DFT results

Crystal & Theory & Remark & Log10 of the desorption rate constant in s⁻¹ (200 °C) & Log10 of the desorption rate constant in s⁻¹ (300 °C) & Log10 of the desorption rate constant in s⁻¹ (400 °C) \\
\hline
CHCCHCO/Ru(101̄1) & detailed balance with unit sticking on optB88-vdW//rev-vdW-DF2 & the same calculation in rev-vdW-DF2 missed its lab check on binding energies & -32.2 & -23.1 & -16.7 \\
H₂O/Rh(111) & detailed balance with unit sticking on optB88-vdW//rev-vdW-DF2 & the same calculation in rev-vdW-DF2 missed its lab check on binding energies & 10.0 & 10.7 & 11.2 \\
MoF₃/Mo(111) & detailed balance with unit sticking on r²SCAN+rVV10//rev-vdW-DF2 & the same calculation in rev-vdW-DF2 missed its lab check on binding energies & -48.2 & -36.7 & -28.6 \\
AlH₃(N(CH₃)₃) on NiAl(110), mixed Al/Ni termination & detailed balance with unit sticking on optB88-vdW//rev-vdW-DF2 & the same calculation in rev-vdW-DF2 missed its lab check on binding energies & -1.7 & 1.6 & 3.8 \\
SiHI₃ adsorbed on the (131) surface of C54-phase TiSi₂ with mixed Si/Ti termination (lattice parameters a < b < c) & detailed balance with unit sticking on RPBE//rev-vdW-DF2 & the same calculation in rev-vdW-DF2 missed its lab check on binding energies; an adsorbate has partly split; some starts fell apart, so it may be short-lived & 7.6 & 9.1 & 10.2 \\
Al-terminated RuAl(100) with an adsorbed F atom & detailed balance with unit sticking on rev-vdW-DF2 & this method missed its lab check on binding energies & -48.3 & -37.4 & -29.7 \\
CH2CHCHCH2 adsorbed on Ir(111) & detailed balance with unit sticking on rev-vdW-DF2 & this method missed its lab check on binding energies & -6.4 & -2.0 & 1.0 \\
CH3I adsorbed on Al/Ir-terminated IrAl(110) & detailed balance with unit sticking on RPBE//rev-vdW-DF2 & the same calculation in rev-vdW-DF2 missed its lab check on binding energies & 13.2 & 13.5 & 13.6 \\
adsorbed MoOBr₃ on silicon-terminated MoSi₂(101̄1) (hexagonal polymorph) & detailed balance with unit sticking on r²SCAN+rVV10//rev-vdW-DF2 & the same calculation in rev-vdW-DF2 missed its lab check on binding energies; the surface itself rearranges; some starts fell apart, so it may be short-lived & -18.4 & -11.8 & -7.3 \\
Al(CH3)2F adsorbed on W(110) & detailed balance with unit sticking on RPBE//rev-vdW-DF2 & the same calculation in rev-vdW-DF2 missed its lab check on binding energies; a bond is so stretched that an adsorbate may be little more than its pieces; some starts fell apart, so it may be short-lived & 10.4 & 11.8 & 12.8 \\
SiHCl3 adsorbed on Si-terminated NbSi2(10-12) & detailed balance with unit sticking on optB88-vdW//rev-vdW-DF2 & the same calculation in rev-vdW-DF2 missed its lab check on binding energies; some starts fell apart, so it may be short-lived & 11.2 & 11.9 & 12.4 \\
CH4 adsorbed on Si-terminated CoSi2(111) & detailed balance with unit sticking on rev-vdW-DF2 & this method missed its lab check on binding energies & 11.1 & 11.1 & 11.1 \\